* elpasolite (dipotassium sodium aluminum hexafluoride): r²SCAN+U ρ_calc 3.04 g/cc, energy above the convex hull of competing phases -47 meV atom⁻¹ [experimental value: density 2.99 g/cm³ (elpasolite, given as specific gravity)]
* Tl2CuMnCl6 (Cmmm): r²SCAN+U+rVV10 ρ_calc 5.29 g/cc, energy above the convex hull of competing phases 14 meV atom⁻¹, total density of states (TDOS) at E_F 0.16 per eV per atom
* CsGaSnTe4 (P4/nbm): r²SCAN+rVV10 ρ_calc 4.83 g/cc, cohesion energy 3.05 eV/atom
* Ni2ZrSnS6 (R3): r²SCAN ρ_calc 4.54 g/cc, energy above the convex hull of competing phases 89 meV atom⁻¹, cohesion energy 4.39 eV/atom
* CoAsP₂ (Immm): r²SCAN+rVV10 ρ_calc 5.38 g/cc, energy above the convex hull of competing phases 45 meV atom⁻¹, cohesion energy 4.19 eV/atom, total density of states (TDOS) at E_F 0.01 per eV per atom
* CsIrF6 (R-3): r²SCAN ρ_calc 5.16 g/cc, energy above the convex hull of competing phases -71 meV atom⁻¹, cohesion energy 3.80 eV/atom
* Ag(AsF6)F (P21/m): r²SCAN ρ_calc 3.93 g/cc, energy above the convex hull of competing phases -14 meV atom⁻¹, cohesion energy 3.29 eV/atom
* Ti₂PTe₂ (P3̄m1): r²SCAN+D4 ρ_calc 5.65 g/cc, energy above the convex hull of competing phases -11 meV atom⁻¹, total density of states (TDOS) at E_F 0.39 per eV per atom